{"formula": "monoclinic NbVS5", "sg": "P21/m", "xc": "r²SCAN+D3(BJ)", "mean V NN distance [Å]": 2.049, "mean Nb NN distance [Å]": 2.151}